Computed values

DD-PBE0 on HSE06 geometries gives In on Hf's site next to Y on Hf's site in monoclinic HfO2 in P21/c (charge -1, spin 1/2, about C1 symmetry, nucleus: O with 2 Hf at 2.14 to 2.18 Å, 1 In at 2.19 Å and 1 Y at 2.32 Å, 2.47 Å from the atom with the most spin) (remark: this charge is never the stable one; the sign means little, as η is near 1) an e²qQ/h for ¹⁷O of -1.85 MHz.